DFT results

Q: What does RPBE give for P on Mo's site in Mo (space group Im-3m) (remark: the same calculation in PBEsol missed its lab check)?
A: The elastic dipole P, with Pij = P δij (positive for expansion of the host) is -6.9 eV.

Q: What does r2SCAN give for a Re-for-Al substitution (ReAl) in B2 nickel monoaluminide (remark: not checked against measurements)?
A: The elastic dipole P, with Pij = P δij (positive for expansion of the host) is 3.9 eV.

Task: estimate the RPBE result for the vacancy-Cu pair (VAg–CuAg) in fcc metallic silver (at the global minimum of its migration energy profile) (remark: a rival form or path lies close; the same calculation in PBEsol missed its lab check).
Answer: elastic dipole P, with Pij = P δij (positive for expansion of the host) -5.0 eV

Q: What does RPBE give for a C-for-N substitution (CN) in δ-titanium(III) nitride (remark: not checked against measurements)?
A: The elastic dipole P, with Pij = P δij (positive for expansion of the host) is 1.9 eV.

Q: What does r2SCAN give for a Na interstitial defect (Na_i) in c-elemental silicon (lowest-energy configuration for each charge state)?
A: The isotropic elastic dipole in charge state +1 with the Fermi level at the VBM (positive for lattice expansion) is 9.0 eV.

Task: estimate the r2SCAN result for a Cl-for-C substitution (ClC) in zinc-blende carborundum (lowest-energy configuration for each charge state) (remark: not checked against measurements).
Answer: isotropic elastic dipole in charge state +1 with the Fermi level at the VBM (positive for lattice expansion) 15.8 eV

Task: estimate the r2SCAN result for Co at a substitutional site (CoCu) in copper (space group Fm-3m) (remark: the same calculation in PBEsol missed its lab check).
Answer: elastic dipole P, with Pij = P δij (positive for expansion of the host) 0.5 eV

Task: estimate the DD-r²SCAN result for Ge on Mg's site in MgO (space group Fm-3m) (in its lowest form at each charge) (remark: not checked against measurements).
Answer: isotropic elastic dipole in charge state +2 with the Fermi level at the VBM (positive for lattice expansion) 0.8 eV

Task: estimate the RPBE result for Mn at a substitutional site (MnW) in α-wolfram (remark: a doubtful electronic state; the same calculation in PBEsol missed its lab check).
Answer: elastic dipole P, with Pij = P δij (positive for expansion of the host) -5.3 eV

Task: estimate the PBEsol result for an Y-for-Al substitution (YAl) in CsCl-type ruthenium monoaluminide (remark: not checked against measurements).
Answer: elastic dipole P, with Pij = P δij (positive for expansion of the host) 15.6 eV

Task: estimate the PBEsol result for Ag on Ni's site in NiSi2 (space group Fm-3m) (remark: not checked against measurements).
Answer: elastic dipole P, with Pij = P δij (positive for expansion of the host) 14.3 eV

Q: What does r2SCAN give for an Al interstitial defect (Al_i) in cubic diamond (carbon) (at the global minimum of its migration energy profile) (remark: this method missed its lab check)?
A: The isotropic elastic dipole in charge state +3 with the Fermi level at the VBM (positive for lattice expansion) is 41.4 eV.